| Compound | System | Functional | Remark | Result |
|---|---|---|---|---|
| monoclinic HfO₂(1̄11) hydroxylated to 2.3 bridged and 2.3 terminal OH groups/nm² | Cl atom (in C3H7Cl2Si; bonded to Si, and to Hf of the surface) of reacted Si(nPr)Cl3 (split into C3H7Cl2Si (on Hf and O) and Cl (on Hf)), adsorbate coverage of 0.76 per nm² | r2SCAN on r2SCAN+rVV10 geometries | other products may be lower | Bader atomic charge q(Cl) in the electronic ground state -0.76 e; net Bader charge of the core-ionized chlorine atom, core-hole charge included -0.02 e; screening electrons gained by the adsorbate with the core hole (Bader count, which overstates charge transfer) 0.16 |
| Si(100)-(2×1), with one H on each dimer atom | Cl atom (in ClMoO2; bonded to Mo) of the adsorbed product of the step Si-H* + MoO2Cl2 → Si-MoO2Cl* + HCl, coverage 0.85 per nm² | r2SCAN on r2SCAN+rVV10 geometries | the product may have lower forms | Bader atomic charge q(Cl) in the electronic ground state -0.51 e |
| adsorbate-free Cu(111) | Cl atom (bonded to P; one of 3 alike) of intact adsorbed PCl3, adsorbate coverage of 1.14 per nm² | r2SCAN on r2SCAN+rVV10 geometries | at best metastable, as a reacted form is lower | Bader atomic charge q(Cl) in the electronic ground state -0.52 e; net Bader charge of the core-ionized chlorine atom, core-hole charge included 0.02 e; screening electrons gained by the adsorbate with the core hole (Bader count, which overstates charge transfer) 0.74 |
| OH-terminated α-cristobalite SiO₂(101) bearing 4.9 single Si–OH groups per square nanometer | Cl atom (in Cl2H2NSi; bonded to Si; one of 2 alike) of the adsorbed product of the step O-SiCl3* + NH3 → O-SiCl2(NH2)* + HCl (earlier: SiCl4 binds at O-H and loses Cl as HCl), adsorbate coverage of 0.61 per nm² | r2SCAN on r2SCAN+rVV10 geometries | the product may have lower forms | Bader atomic charge q(Cl) in the electronic ground state -0.75 e; net Bader charge of the core-ionized chlorine atom, core-hole charge included 0.03 e; screening electrons gained by the adsorbate with the core hole (Bader count, which overstates charge transfer) 0.10; range of initial-state Cl 2p3/2 core-level shifts among like atoms (max − min) 0.10 eV |
| clean β-Si₃N₄(0001) surface | Cl atom (bonded to Hf) of intact adsorbed HfCl4, adsorbate coverage of 0.67 per nm² | r2SCAN on r2SCAN+rVV10 geometries | the surface is metastable, as it has a lower form; partly dissociated, with a bond stretched by over 18% | Bader atomic charge q(Cl) in the electronic ground state -0.62 e; net Bader charge of the core-ionized chlorine atom, core-hole charge included 0.08 e; screening electrons gained by the adsorbate with the core hole (Bader count, which overstates charge transfer) 0.33 |
| clean NiSi(010) (Pnma setting, b the shortest axis) | Cl atom (bonded to Si of the surface) of reacted WOCl4 (split into Cl3OW (on Ni and Si) and Cl (on Si)), adsorbate coverage of 0.89 per nm² | r2SCAN on r2SCAN+rVV10 geometries | the thin slab distorts; the surface is metastable, as it has a lower form; other products may be lower | Bader atomic charge q(Cl) in the electronic ground state -0.74 e; net Bader charge of the core-ionized chlorine atom, core-hole charge included -0.07 e; screening electrons gained by the adsorbate with the core hole (Bader count, which overstates charge transfer) 0.48 |
| bare CoSi2(111), ending in a Si-Co-Si trilayer | Cl atom (bonded to Si and Co of the surface) of reacted HfCl4 (split into Cl3Hf (on Co and Si) and Cl (on Co and Si)), coverage 0.91 per nm² | r2SCAN on r2SCAN+rVV10 geometries | other products may be lower | Bader atomic charge q(Cl) in the electronic ground state -0.66 e; net Bader charge of the core-ionized chlorine atom, core-hole charge included -0.08 e; screening electrons gained by the adsorbate with the core hole (Bader count, which overstates charge transfer) 0.49 |
| pristine am-Al₂O₃ surface | Cl atom (in Cl3Hf; bonded to Hf; Cl-Hf 2.30 Å) of reacted HfCl4 (split into Cl3Hf (on Al and O) and Cl (on Al)), adsorbate coverage of 0.90 per nm² | r2SCAN on r2SCAN+rVV10 geometries | one small patch, and a learned potential made the glass; other products may be lower | Bader atomic charge q(Cl) in the electronic ground state -0.58 e; net Bader charge of the core-ionized chlorine atom, core-hole charge included 0.13 e; screening electrons gained by the adsorbate with the core hole (Bader count, which overstates charge transfer) 0.19 |
| adsorbate-free Mo(110) | Cl atom (bonded to Hf, and to 2 Mo of the surface) of intact adsorbed HfCl4, adsorbate coverage of 0.89 per nm² | r2SCAN on r2SCAN+rVV10 geometries | - | Bader atomic charge q(Cl) in the electronic ground state -0.69 e; net Bader charge of the core-ionized chlorine atom, core-hole charge included -0.12 e; screening electrons gained by the adsorbate with the core hole (Bader count, which overstates charge transfer) 0.57 |
| a-InGaZnO₄ with OH coverage of 6.9 nm⁻² | Cl atom (bonded to Ta; Cl-Ta 2.29 Å; one of 2 alike) of intact adsorbed TaCl5, adsorbate coverage of 0.86 per nm² | r2SCAN on r2SCAN+rVV10 geometries | one small patch, and a learned potential made the glass; the surface is metastable, as it has a lower form; at best metastable, as a reacted form is lower; a bond of the surface opens | Bader atomic charge q(Cl) in the electronic ground state -0.52 e; net Bader charge of the core-ionized chlorine atom, core-hole charge included 0.11 e; screening electrons gained by the adsorbate with the core hole (Bader count, which overstates charge transfer) 0.19; range of initial-state Cl 2p3/2 core-level shifts among like atoms (max − min) 0.12 eV |
| adsorbate-free Ru(0001) | Cl atom (in Cl4W; bonded to W) of the adsorbed product of the step WCl5 → WCl4* + Cl*, adsorbate coverage of 0.99 per nm² | r2SCAN on r2SCAN+rVV10 geometries | the product may have lower forms | Bader atomic charge q(Cl) in the electronic ground state -0.52 e; net Bader charge of the core-ionized chlorine atom, core-hole charge included 0.02 e; screening electrons gained by the adsorbate with the core hole (Bader count, which overstates charge transfer) 0.84 |
| O-covered Ir(111) (0.25 ML, fcc sites, 2×2) | Cl atom (in Cl3Si; bonded to Si; one of 2 alike) of reacted Si2Cl6 (split into Cl2Si (on Ir and O), Cl3OSi (with O from the slab, on Ir) and Cl (on Ir)), adsorbate coverage of 0.98 per nm² | r2SCAN on r2SCAN+rVV10 geometries | other products may be lower; a charge-transfer final state, so the main line may lie higher | net Bader charge of the core-ionized chlorine atom, core-hole charge included -0.03 e; screening electrons gained by the adsorbate with the core hole (Bader count, which overstates charge transfer) 0.66 |
| clean (110)-oriented RuAl surface | Cl atom (in Cl3W; bonded to W; one of 2 alike) of reacted WCl5 (split into Cl3W (on Al and Ru) and 2 × Cl (on Al and Ru)), adsorbate coverage of 1.00 per nm² | r2SCAN on r2SCAN+rVV10 geometries | other products may be lower | Bader atomic charge q(Cl) in the electronic ground state -0.51 e; net Bader charge of the core-ionized chlorine atom, core-hole charge included 0.03 e; screening electrons gained by the adsorbate with the core hole (Bader count, which overstates charge transfer) 0.84; range of initial-state Cl 2p3/2 core-level shifts among like atoms (max − min) 0.14 eV |
| one additional Cl atom incorporated in an amorphous Ta₂N matrix | in one cell, at the highest saddle of the easiest endless path, with nearby atoms Ta 2.34, Ta 2.38, Ta 2.46, Ta 2.48, Ta 2.57, N 2.68, Ta 2.77, Ta 2.89 Å away | DFT (r2SCAN) | a learned potential made the glass | q_Bader(Cl) -1.05 e; approximate partial volume of Cl 17.2 Å^3; Δr_max over all host atoms (found for Ta) 0.71 Å |
| clean (110)-oriented NiAl surface | Cl atom (bonded to Al of the surface; one of 2 alike) of reacted SnCl4 (split into Cl3Sn (on Al and Ni) and Cl (on Al and Ni)), adsorbate coverage of 1.08 per nm² | r2SCAN on r2SCAN+rVV10 geometries | other products may be lower | Bader atomic charge q(Cl) in the electronic ground state -0.78 e; net Bader charge of the core-ionized chlorine atom, core-hole charge included -0.10 e; screening electrons gained by the adsorbate with the core hole (Bader count, which overstates charge transfer) 0.50; range of initial-state Cl 2p3/2 core-level shifts among like atoms (max − min) 0.09 eV |